First-principles data

Task: estimate the r²SCAN with a full core hole result for an O atom (of a hydroxyl; neighbours Ga at 1.98 Å (which has 5 O), In at 2.21 Å (5 O), In at 2.54 Å (6 O); H at 0.975 Å; 0.98 Å from the defect) at interstitial H (charge +1; as a hydroxyl; nearest metals Ga at 2.5 Å, In at 2.7 Å, In at 2.8 Å, Ga at 3.1 Å and In at 3.1 Å) in InGaZnO₄ in the amorphous phase (smeared by 1 eV, energy axis anchored to the peak position measured for ZnO) (remark: not checked against measurements; a learned potential made the glass).
Answer: peak cross-section of the O K-edge absorption (1st of 2 peaks) 1.82 Mb and peak cross-section of the O K-edge absorption (2nd of 2 peaks) 0.41 Mb